[vdW-DF2] BaSrHfTiO6 (space group Pmm2): electron effective mass = 0.76 m_0
[MACE-MPA-0 (machine-learned potential)] ordered In0.5Al0.5Sb (space group R3m), (0001) plane strained biaxially by -0.75%: lowest optical-branch frequency at the BZ center (negative for an imaginary mode) = 40.29 cm-1
[GGA-PBEsol] SeMoO6 (space group P6/mmm): average volume per atom = 13.7 Å³ per atom
[GGA-PBEsol] Bi3SbTe6, isolated sheet: VBM depth below vacuum = 5.24 eV
[HSE06@PBE] alpha-germanium nitride, under 16 GPa: calculated Eg^dir = 4.566 eV
[PET-OMat-S (machine-learned potential)] hcp Ag (space group P63/mmc), -2% biaxial strain in the (0001) plane: E_strain = 6.419 meV/atom, mean in-plane normal stress in the tension-positive convention = -3.193 GPa
[TASK] defect chalcopyrite cadmium thioaluminate (space group I-4), under 4 GPa (remark: doubtful): hole effective mass (harmonic mean over directions) = 0.625 m_0
[optB88-vdW] InB3N4 (space group Imm2) (remark: doubtful: the gap is so narrow that the bands may be crossed or inverted): calculated energy gap = 0.11 eV
[RPBE] HfZr2N3 (space group P-6m2): average DOS within approximately ±0.4 eV of the Fermi level = 0.253 states/eV per atom
[GGA-PBEsol] La2Bi (space group I4/mmm), (001) plane strained biaxially by +1.5%: average volume per atom = 33.3 Å³ per atom
[GGA-PBE] RhNiCu (space group I4mm), (001) plane strained biaxially by +2% (remark: doubtful): mean in-plane normal stress in the tension-positive convention = 2.511 GPa
[GGA-PBE] Ti2Mo2CN3 (space group P3m1), ε_[0001] = -1.5%, uniaxial (remark: doubtful): average DOS within approximately ±0.2 eV of the Fermi level = 0.546 states/eV per atom, spin polarisation of the electronic states near the Fermi level = -18.76 %, largest on-site spin moment = 0.332 Bohr magnetons
[PET-OMAD-S+D3(BJ) (machine-learned potential)] ordered W0.5Mo0.5S1.75Se0.25 (space group Pm), (001) plane strained biaxially by -1.6%: average volume per atom = 16.3 Å³ per atom
[SevenNet-0 (machine-learned potential)] WReS4, sheet, +2% uniaxial strain in its plane, at right angles to a shortest lattice vector: E_strain = 2.435 meV/atom, in-plane uniaxial stress (+ tensile, − compressive) = 1.338 N/m
[GGA-PBEsol] ordered ScGa0.5Al0.5O3 (space group P-6m2), ε_[0001] = +0.8%, uniaxial: electron effective mass = 0.54 m_0
[r²SCAN] Mg3Y2P4 (space group P-43m), using the Mg3Y2As4 cell parameters: hole effective mass (harmonic mean over directions) = 0.624 m_0
[LDA] WHfCAl (space group R3m): calculated energy gap = 0.00 eV
[r²SCAN] V2N3 (space group P-3m1): average DOS within approximately ±0.2 eV of the Fermi level = 0.463 states/eV per atom
[LDA] AuBiNCl (space group R3m): ΔEf = 0.22 eV atom⁻¹
[GGA-PBEsol] titanium dioxide (space group P4_2/mnm), using the HfO2 cell parameters: calculated Eg^dir = 1.571 eV [measured: unstrained TiO2 (rutile, P42/mnm): smallest direct gap = 3.2 eV]
[GGA-PBE] In4GaBi5 (space group I-4m2): elastic constant C44 = 17.25 GPa, polycrystalline Poisson's ratio ν (Hill average) = 0.315, longitudinal acoustic velocity (polycrystalline average) = 2.692 km s⁻¹, polycrystalline shear wave velocity = 1.400 km s⁻¹, elastic-constant Debye temperature TD = 137.7 K
[GGA-PBEsol] ordered Sn0.5Si0.5O2 (space group Cmmm) (remark: without LO-TO splitting): top zone-centre optical mode = 827 cm-1
[GGA-PBE] LiZn3B (space group P6/mmm), under 3 GPa: calculated energy gap = 0.00 eV
[GGA-PBE] ordered CoNiSn0.5Si3.5 (space group Fmm2): ΔEf = -0.32 eV atom⁻¹